Computed values

Crystal & Case & Theory & Remark & Energy of the transition state less that on the clean surface, both relative to the gas [eV] \\
\hline
HI* → H* + I* on NbSi2(10-12), Si termination, F precoverage 7.8 nm⁻² & A = 1.53 nm² & RPBE//rev-vdW-DF2 & the layer has a lower arrangement that the search missed; the barrier may be too high, as the path starts above the reactants' lowest state; the surface itself rearranges; counts from the reactant's rearranged layer; the top may be too high, as its layer is in a higher form than the reactant's & 0.69 \\
conversion of adsorbed N2O to adsorbed N2 plus adsorbed oxygen on Ir(111) covered beforehand by 1.9 hfac per nm² & 1.61 nm² cell, hfac: hexafluoroacetylacetonate & rev-vdW-DF2 & this method missed its lab check on clean surfaces' barriers; the clean surface's cell may differ in width & 0.13 \\